Cl in place of one Si atom 2.1 Å below the Sc-terminated ScSi(010) surface (axes c < a < b) was studied in BEEF-vdW on rescaled rev-vdW-DF2 geometries (remark: the same calculation in rev-vdW-DF2 missed its lab check on pure metals; run without spin, though it may be magnetic; reference state: run without spin, though it may be magnetic), where its E_seg (vs. equivalent site 5.4 Å deep, negative when this site is preferred) equals -0.30 eV.